{"formula": "Cl-passivated Si(111) (one Cl per top Si atom) in which 2.6 Cl/nm² have been swapped for F", "case": "removal of one surface atom as SiF(g), 1.15 nm² surface cell", "xc": "RPBE//r2SCAN+rVV10", "remark": "not checked against measurements; an upper bound", "removal energy (at the easiest site found, with any ligands taken from the surface) [eV]": 5.04}
{"formula": "rearranged OH-terminated amorphous SiO2 after adsorption of 0.7 HF/nm²", "case": "removal of one surface atom as H2O(g), 1.45 nm² surface cell", "xc": "rev-vdW-DF2//r2SCAN+rVV10", "remark": "not checked against measurements; a rebuilt layer, which a real surface needn't reach; an upper bound; one patch of a glass that a learned potential made", "removal energy (at the easiest site found, with any ligands taken from the surface) [eV]": 0.95}
{"formula": "rearranged form of amorphous Al2O3 with OH, after adsorbing 1.8 HF per nm²", "case": "removal of one surface atom as H2O(g), 1.11 nm² cell", "xc": "HSE06//r2SCAN+rVV10", "remark": "not checked against measurements; a rebuilt layer, which a real surface needn't reach; an upper bound; one patch of a glass that a learned potential made", "removal energy (at the easiest site found, with any ligands taken from the surface) [eV]": 0.55}
{"formula": "HBr/Ge(100) at a coverage of 6.3 HBr per nm², starting from the clean p(2×2) buckled-dimer surface", "case": "removal of one surface atom as GeBr4(g), 1.28 nm² surface cell", "xc": "r2SCAN+rVV10", "remark": "not checked against measurements; a rebuilt layer, which a real surface needn't reach; an upper bound", "removal energy (at the easiest site found, with any ligands taken from the surface) [eV]": 3.74}
{"formula": "originally adsorbate-free amorphous InGaZnO4 following an uptake of 6.0 HCl per nm²", "case": "removal of one surface atom as GaCl3(g), 1.16 nm² surface cell", "xc": "HSE06//r2SCAN+rVV10", "remark": "not checked against measurements; a rebuilt layer, which a real surface needn't reach; an upper bound; one patch of a glass that a learned potential made", "removal energy (at the easiest site found, with any ligands taken from the surface) [eV]": 2.55}
{"formula": "I adsorbed on clean Cu(110), coverage 11.2 nm⁻²", "case": "removal of one surface atom as CuI2(g), 0.72 nm² surface cell", "xc": "rev-vdW-DF2//r2SCAN+rVV10", "remark": "not checked against measurements; a rebuilt layer, which a real surface needn't reach; an upper bound", "removal energy (at the easiest site found, with any ligands taken from the surface) [eV]": 1.89}
{"formula": "hydroxylated bixbyite In2O3(111), with 3.4 bridging OH per nm², after adsorbing 4.5 HF per nm²", "case": "removal of one surface atom as H2O(g), 1.78 nm² cell", "xc": "rev-vdW-DF2//r2SCAN+rVV10", "remark": "not checked against measurements; a rebuilt layer, which a real surface needn't reach; an upper bound", "removal energy (at the easiest site found, with any ligands taken from the surface) [eV]": 1.08}
{"formula": "Cl adsorbed on clean Al(100), coverage 12.6 nm⁻²", "case": "removal of one surface atom as AlCl3(g), 1.27 nm² surface cell", "xc": "RPBE//r2SCAN+rVV10", "remark": "not checked against measurements; a rebuilt layer, which a real surface needn't reach; an upper bound", "removal energy (at the easiest site found, with any ligands taken from the surface) [eV]": -0.24}
{"formula": "Si0.5Ge0.5(100)-(2×1) surface with one Cl on each dimer atom, after F has replaced 0.8 Cl per nm²", "case": "removal of one surface atom as SiF(g), 1.23 nm² surface cell", "xc": "HSE06//r2SCAN+rVV10", "remark": "not checked against measurements; an upper bound; one random arrangement of the alloy", "removal energy (at the easiest site found, with any ligands taken from the surface) [eV]": 5.45}
{"formula": "rearranged form of fluorinated wurtzite ZnO(10-10), with F, after replacing 0.7 O per nm² by 2 F each", "case": "removal of one surface atom as ZnF2(g), 1.34 nm² cell", "xc": "HSE06//r2SCAN+rVV10", "remark": "not checked against measurements; a rebuilt layer, which a real surface needn't reach; an upper bound", "removal energy (at the easiest site found, with any ligands taken from the surface) [eV]": 2.68}
{"formula": "clean RuAl(110) surface after uptake of 8.0 H atoms/nm²", "case": "removal of one surface atom as AlH3(g), 1.00 nm² surface cell", "xc": "r2SCAN+rVV10", "remark": "not checked against measurements; an upper bound; r2SCAN+rVV10's magnetism here may be an artefact", "removal energy (at the easiest site found, with any ligands taken from the surface) [eV]": 7.70}
{"formula": "Br adsorbed on clean Pt(111), coverage 7.5 nm⁻²", "case": "removal of one surface atom as PtBr2(g), 0.80 nm² surface cell", "xc": "RPBE//r2SCAN+rVV10", "remark": "not checked against measurements; a rebuilt layer, which a real surface needn't reach; an upper bound", "removal energy (at the easiest site found, with any ligands taken from the surface) [eV]": 1.72}
{"formula": "AlN(10-10), with one NH2 on each top Al and one H on each top N, after adsorbing 1.1 HF per nm²", "case": "removal of one surface atom as NH3(g), 0.93 nm² surface cell", "xc": "rev-vdW-DF2//r2SCAN+rVV10", "remark": "not checked against measurements; an upper bound", "removal energy (at the easiest site found, with any ligands taken from the surface) [eV]": 0.36}
{"formula": "restructured, fluorinated β-Ga2O3(010) surface bearing terminal and bridging fluorine, after uptake of 0.7 HF molecules per nm²", "case": "removal of one surface atom as GaF3(g), 1.37 nm² surface cell", "xc": "r2SCAN+rVV10", "remark": "not checked against measurements; a rebuilt layer, which a real surface needn't reach; an upper bound", "removal energy (at the easiest site found, with any ligands taken from the surface) [eV]": 4.12}
{"formula": "rearranged OH-terminated amorphous Ta2O5 after adsorption of 6.3 HF/nm²", "case": "removal of one surface atom as H2O(g), 1.27 nm² surface cell", "xc": "HSE06//r2SCAN+rVV10", "remark": "not checked against measurements; a rebuilt layer, which a real surface needn't reach; an upper bound; one patch of a glass that a learned potential made", "removal energy (at the easiest site found, with any ligands taken from the surface) [eV]": 0.67}
{"formula": "amorphous HfO2 with 6.7 OH per nm², after adsorbing 0.8 HF per nm²", "case": "removal of one surface atom as H2O(g), 1.20 nm² cell", "xc": "RPBE//r2SCAN+rVV10", "remark": "not checked against measurements; a rebuilt layer, which a real surface needn't reach; an upper bound; one patch of a glass that a learned potential made", "removal energy (at the easiest site found, with any ligands taken from the surface) [eV]": 0.37}